Computed values

formula, case, theory, remark, activation energy offset from ruthenium self-diffusion by vacancy hopping (migration energy difference minus vacancy binding energy) [eV]
Pd on Ru's site in amorphous Ru70Ta30, mean over sites, RPBE on r2SCAN geometries, the same calculation in r2SCAN missed its lab check; a learned potential made the glass; sites were chosen for an easy hop of the host's atom, -0.47
Re_Ru substitutional defect in amorphous Ru₇₂B₂₈, mean value over the sites sampled, RPBE on r2SCAN geometries, the same calculation in r2SCAN missed its lab check; a learned potential made the glass; sites were chosen for an easy hop of the host's atom, 0.24
P_Ru substitutional defect in amorphous Ru₅₀Ti₅₀, mean value over the sites sampled, RPBE on r2SCAN geometries, the same calculation in r2SCAN missed its lab check; a learned potential made the glass; sites were chosen for an easy hop of the host's atom, -0.32